Computed values

r2SCAN run on Ag2 Ge1 O4 Pb1 (I222, No. 23) finished: hole effective mass (harmonic mean over directions) = 0.920 m₀
r2SCAN run on Co2 Ge1 Pt1 Si1 (Amm2, No. 38), at 6 gigapascals finished: total magnetic moment per atom = 0.00 μB per atom
LDA run on B2 IrAl (Pm-3m), +1.5% biaxial strain in the (111) plane, other dimensions held finished: average DOS within approximately ±0.2 eV of the Fermi level = 0.339 states/eV per atom, strain energy = 10.62 meV per atom, average in-plane stress (tensile positive) = 8.392 GPa
MACE-MPA-0 (machine-learned potential) run on Ag1 Au1 Pd2 Pt7 (Cm, No. 8), +1% isotropic strain within the (010) plane finished: V/N = 16.0 Å³/atom